## Ca2 O6 Pt1 Rh1 in C2/m
r2SCAN results
G: 79 GPa
Young's modulus: 206 GPa

## orthoferrite SmFeO3 in Pnma
r2SCAN+U results
G: 88 GPa
Young's modulus: 228 GPa